* WTiTa2O8 in Cm: DFT-r2SCAN mean radius of the first coordination shell around the tantalum site 2.039 Å
* SnSSe in Pbcm: r²SCAN+D3(BJ) total energy with respect to the Ima2 configuration with 71% unlike-atom pairs -4.452 meV atom⁻¹
* Mg3Cd2ZnTe6 in P-4m2: HSEsol calculated min. direct gap 2.208 eV, harmonic mean of the directional hole effective masses 0.320 m_e
* Zr2CrTi2Mn in Cmcm: DFT-r2SCAN bulk elastic modulus 140 GPa
* Ag7Ni in C2/m: DFT-r2SCAN bulk elastic modulus 112 GPa
* Y3RuZn3Ge2 in P-62m: PET-MAD-S 1.6 (machine-learned potential) formation energy -0.68 eV per atom
* Ti2PdAuGa4 in Amm2, using the Sc2PdAuGa4 cell parameters: WC DOS within ~0.2 eV of EF 0.744 states/eV per atom
* Sr2Ag2PSb in P-6m2, under 1.5 GPa: DFT-HSE06 calculated min. direct gap 0.380 eV
* Li2Nb2SeTe3 in P3m1, under 4 GPa: DFT-r2SCAN single-crystal elastic constant C33 111.0 GPa, single-crystal elastic constant C44 48.73 GPa, Poisson's ratio νH in the Hill approximation 0.241, polycrystalline longitudinal elastic wave velocity vl 4.537 km s⁻¹, speed of sound (shear waves, polycrystal) 2.652 km s⁻¹, Debye characteristic temperature from elastic data 320.2 K
* Ag5Cu3 in Amm2, +0.8% uniaxial strain along [010]: DFT-PBEsol average volume per atom 14.7 A^3/atom
* Sn2WMoS8 in P3m1, -0.5% uniaxial strain parallel to [1-100]: rev-vdW-DF2 (remark: doubtful: the cells may differ in a second way, such as a distortion that only some of them made, so their differences needn't come from the stated change) c-axis length 24.36 Å, calculated density 5.340 g/cm^3, average nearest-neighbor distance 2.470 Å, strain averaged over the two transverse directions 0.244 %
* C3Si in Pmma, +3% biaxial strain in the (001) plane: SevenNet-l3i5 (machine-learned potential) (remark: doubtful: it relaxed to a cell whose proportions differ from the given one's by over 8%) strain energy 11.30 meV atom⁻¹, average in-plane normal stress (+ tensile, − compressive) 7.514 GPa
* CaGe4O9 in C2, under biaxial strain of +0.5% in the (010) plane: DFT-r2SCAN (remark: doubtful) harmonic mean of the directional hole effective masses 5.657 m_e
* TiNiCu2 in F-43m: DFT-PBEsol DOS within ~0.2 eV of EF 0.845 states/eV per atom, mean magnitude of the group velocity on the Fermi surface 3.300 10⁵ m/s, GH 36.81 GPa, Young's modulus E in the Hill approximation 103.2 GPa, total energy with respect to the P4/nmm structure 27.68 meV atom⁻¹, Poisson's ratio νH in the Hill approximation 0.402
* Ga5Al3Te3Se5 in P3m1, under 0.5 GPa: HSE06+D3 calculated energy band gap 1.19 eV
* Ag2SiSeTe2 in Cmc21: PET-OMat-S+D3(BJ) (machine-learned potential) bulk elastic modulus 43 GPa